DFT results

Compound, Space group, Theory, Average volume per atom [Å³ per atom]
TaMo₂C₃, P6̄m2, DFT (PBE), 10.8